Ti$_3$TaCoAl$_5$ [P4mm, #99], neutral Al on the Ti site (Al$_{Ti}$) (site 2 of 3), 40-atom supercell, elemental reference states / PET-MAD-S 1.6 (machine-learned potential) / E$_f$: 0.33 eV
Nb$_2$Cu$_3$Al [P6$_3$/mmc, #194] / r2SCAN meta-GGA / calculated VBM–CBM gap: 0.00 eV